Calculated properties

With harmonic transition-state theory on rev-vdW-DF2, we obtain for the reaction Hf(N(CH3)2)2(NH2)* → Hf(N(CH3)2)(NH2)* + N(CH3)2* on Hf/N-terminated HfN(100) (remark: this method missed its lab check on barriers; the program warned about an electronic state) a log10(k_1/s⁻¹), forward step, T = 200 °C of 4.8, a log10(k_1/s⁻¹), forward step, T = 300 °C of 6.3, a log10(k_1/s⁻¹), forward step, T = 400 °C of 7.3 and a log10 of the reverse rate coefficient in s⁻¹ per surface site at 300 °C, for unit coverages of the reacting species of 5.6.
Calculations on N₂H₄* decomposition to 2 NH₂* on the acetylacetonate-covered Ru(0001) surface (2.5 ligands/nm²) (1.59 nm² cell, acac: acetylacetonate) with harmonic transition-state theory on RPBE//rev-vdW-DF2 yield a log10(k_1/s⁻¹), forward step, T = 200 °C of 8.6, a log10(k_1/s⁻¹), forward step, T = 300 °C of 9.5, a log10(k_1/s⁻¹), forward step, T = 400 °C of 10.1 and a log10 of the reverse rate coefficient in s⁻¹ per surface site at 300 °C, for unit coverages of the reacting species of -2.8.
Calculations on splitting of CH₂NH₂* into CH₂* + NH₂* on the mixed cobalt/silicon-terminated CoSi(100) surface with harmonic transition-state theory on RPBE//rev-vdW-DF2 yield a log10(k_1/s⁻¹), forward step, T = 200 °C of 4.1, a log10(k_1/s⁻¹), forward step, T = 300 °C of 5.9, a log10(k_1/s⁻¹), forward step, T = 400 °C of 7.1 and a log10 of the reverse rate coefficient in s⁻¹ per surface site at 300 °C, for unit coverages of the reacting species of 2.0.
Calculations on the surface reaction Al(CH₃CH(CH₂)CH₃)(C5H5)* → Al(CH₃CH(CH₂)CH₃)* + C5H5* on IrAl(110) (Al/Ir termination) with harmonic transition-state theory on optB88-vdW//rev-vdW-DF2 (remark: the same calculation in rev-vdW-DF2 missed its lab check on barriers; the saddle is mainly another motion than the bond's breaking) yield a log10(k_1/s⁻¹), forward step, T = 200 °C of 5.6, a log10(k_1/s⁻¹), forward step, T = 300 °C of 7.0, a log10(k_1/s⁻¹), forward step, T = 400 °C of 8.0 and a log10 of the reverse rate coefficient in s⁻¹ per surface site at 300 °C, for unit coverages of the reacting species of 6.2.
Calculations on the step from cyclo[CH(O)CH₂CHCHCHCH₂CH₂CH]* and O* (initial state) to cyclo[CH(O)CH₂CHCHCHCHCH₂CH]* and OH* (final state) on the Cu(111) facet with harmonic transition-state theory on rev-vdW-DF2 (remark: this method missed its lab check on barriers) yield a log₁₀(k_1/s⁻¹), forward step, per site with θ = 1 for each adsorbed reactant, T = 200 °C of 8.5, a log₁₀(k_1/s⁻¹), forward step, per site with θ = 1 for each adsorbed reactant, T = 300 °C of 9.3, a log₁₀(k_1/s⁻¹), forward step, per site with θ = 1 for each adsorbed reactant, T = 400 °C of 9.9 and a log10 of the reverse rate coefficient in s⁻¹ per surface site at 300 °C, for unit coverages of the reacting species of 4.7.
Calculations on ScCl₃* dissociation to ScCl₂* and Cl* on the Al/Sc-terminated Al₃Sc(111) surface at a preadsorbed H coverage of 10.3 nm⁻² (A = 1.16 nm²) with harmonic transition-state theory on RPBE//rev-vdW-DF2 (remark: the barrier may be far too high, as the path may not begin at the reactant's lowest pose; the layer rearranges into a higher form than its reference, and a lower one may exist; may be too fast, as any rise to the separated fragments isn't counted) yield a log10(k_1/s⁻¹), forward step, T = 200 °C of 3.5, a log10(k_1/s⁻¹), forward step, T = 300 °C of 5.1, a log10(k_1/s⁻¹), forward step, T = 400 °C of 6.2 and a log10 of the reactive sticking coefficient at 300 °C, neglecting site blocking by the layer of -2.7.
Calculations on the reaction CH3C(CH2)NH2* → CH3C(CH2)NH* + H* on Ni/Si-terminated NiSi(111) with harmonic transition-state theory on rev-vdW-DF2 (remark: this method missed its lab check on barriers) yield a log10(k_1/s⁻¹), forward step, T = 200 °C of 2.2, a log10(k_1/s⁻¹), forward step, T = 300 °C of 4.2, a log10(k_1/s⁻¹), forward step, T = 400 °C of 5.5, a log10 of the reverse rate coefficient in s⁻¹ per surface site at 300 °C, for unit coverages of the reacting species of -0.5 and a log10 of the reaction probability per incident gas molecule at 300 °C of 0.0.
With harmonic transition-state theory on r2SCAN+rVV10//rev-vdW-DF2, we obtain for the reaction Al(CH3CH(CH2)CH3)(dmap)* → Al(dmap)* + CH3CH(CH2)CH3* on Al/Ni-terminated NiAl(110) (dmap: 1-dimethylamino-2-propoxide) (remark: the same calculation in rev-vdW-DF2 missed its lab check on barriers) a log10(k_1/s⁻¹), forward step, T = 200 °C of 1.3, a log10(k_1/s⁻¹), forward step, T = 300 °C of 3.3, a log10(k_1/s⁻¹), forward step, T = 400 °C of 4.7 and a log10 of the reverse rate coefficient in s⁻¹ per surface site at 300 °C, for unit coverages of the reacting species of 8.9.
Calculations on the reaction Ti(N(CH3)2)2Cp(NH)* → Ti(N(CH3)2)Cp(NH)* + N(CH3)2* on N/Ti-terminated TiN(100) with harmonic transition-state theory on optB88-vdW//rev-vdW-DF2 (remark: the same calculation in rev-vdW-DF2 missed its lab check on barriers) yield a log10(k_1/s⁻¹), forward step, T = 200 °C of 7.3, a log10(k_1/s⁻¹), forward step, T = 300 °C of 8.3, a log10(k_1/s⁻¹), forward step, T = 400 °C of 9.0 and a log10 of the reverse rate coefficient in s⁻¹ per surface site at 300 °C, for unit coverages of the reacting species of 1.5.
Calculations on the surface reaction (CH₃)₃CNH₂_ads → (CH₃)₃CNH_ads + H_ads on single-crystal Mo(110) with harmonic transition-state theory on rev-vdW-DF2 (remark: this method missed its lab check on barriers) yield a log10(k_1/s⁻¹), forward step, T = 200 °C of 7.3, a log10(k_1/s⁻¹), forward step, T = 300 °C of 8.3, a log10(k_1/s⁻¹), forward step, T = 400 °C of 8.9, a log10 of the reverse rate coefficient in s⁻¹ per surface site at 300 °C, for unit coverages of the reacting species of -0.1 and a log10 of the reaction probability per incident gas molecule at 300 °C of 0.0.
With harmonic transition-state theory on RPBE//rev-vdW-DF2, we obtain for the reaction SiHOC(CF3)(CHC(CF3)(O))* → SiOC(CF3)(CHC(CF3)(O))* + H* on Rh(111) a log10(k_1/s⁻¹), forward step, T = 200 °C of 12.2, a log10(k_1/s⁻¹), forward step, T = 300 °C of 12.4, a log10(k_1/s⁻¹), forward step, T = 400 °C of 12.5 and a log10 of the reverse rate coefficient in s⁻¹ per surface site at 300 °C, for unit coverages of the reacting species of 10.8.
Calculations on the reaction POF₃* → PF₃* + O* on Ir(111) precovered with 2.9 PF₃ per nm² (A = 1.03 nm²) with harmonic transition-state theory on rev-vdW-DF2 (remark: this method missed its lab check on clean surfaces' barriers) yield a log10(k_1/s⁻¹), forward step, T = 200 °C of 12.4, a log10(k_1/s⁻¹), forward step, T = 300 °C of 12.5, a log10(k_1/s⁻¹), forward step, T = 400 °C of 12.6 and a log10 of the reverse rate coefficient in s⁻¹ per surface site at 300 °C, for unit coverages of the reacting species of 6.0.
Calculations on the reaction CN* → C* + N* on Al-terminated θ-CuAl2(001) with harmonic transition-state theory on optB88-vdW//rev-vdW-DF2 (remark: the same calculation in rev-vdW-DF2 missed its lab check on barriers; the surface itself rearranges) yield a log10(k_1/s⁻¹), forward step, T = 200 °C of -2.0, a log10(k_1/s⁻¹), forward step, T = 300 °C of 0.5, a log10(k_1/s⁻¹), forward step, T = 400 °C of 2.2 and a log10 of the reverse rate coefficient in s⁻¹ per surface site at 300 °C, for unit coverages of the reacting species of -7.1.
Calculations on the dissociation of Ni(acac)2* into Ni(acac)* and acac* on the Ni(111) surface (acac: acetylacetonate) with harmonic transition-state theory on optB88-vdW//rev-vdW-DF2 (remark: the same calculation in rev-vdW-DF2 missed its lab check on barriers; close to its periodic image, so may depend on the cell's size; no saddle, and the path may rise further) yield a log10(k_1/s⁻¹), forward step, T = 200 °C of 8.3, a log10(k_1/s⁻¹), forward step, T = 300 °C of 9.3, a log10(k_1/s⁻¹), forward step, T = 400 °C of 10.0, a log10 of the reverse rate coefficient in s⁻¹ per surface site at 300 °C, for unit coverages of the reacting species of 10.0 and a log10 of the reaction probability per incident gas molecule at 300 °C of 0.0.
Calculations on the reaction AlH(CH3)2I* → AlH(CH3)2* + I* on Al-terminated γ-TiAl(110) with harmonic transition-state theory on rev-vdW-DF2 (remark: this method missed its lab check on barriers; an adsorbate has partly split; only an estimate, as no saddle converged) yield a log10(k_1/s⁻¹), forward step, T = 200 °C of 9.8, a log10(k_1/s⁻¹), forward step, T = 300 °C of 10.3 and a log10(k_1/s⁻¹), forward step, T = 400 °C of 10.6.
Calculations on the reaction HCN* → CN* + H* on Mo/N-terminated β-Mo2N(001) with harmonic transition-state theory on r2SCAN+rVV10//rev-vdW-DF2 (remark: the same calculation in rev-vdW-DF2 missed its lab check on barriers) yield a log10(k_1/s⁻¹), forward step, T = 200 °C of 11.3, a log10(k_1/s⁻¹), forward step, T = 300 °C of 11.6, a log10(k_1/s⁻¹), forward step, T = 400 °C of 11.8, a log10 of the reverse rate coefficient in s⁻¹ per surface site at 300 °C, for unit coverages of the reacting species of 8.3 and a log10 of the reaction probability per incident gas molecule at 300 °C of 0.0.